Simulation summary

## TaAlCo4 (space group F-43m)
PET-OMat-S (machine-learned potential) results
remark: without LO-TO splitting
highest Γ-point phonon frequency: 389 cm⁻¹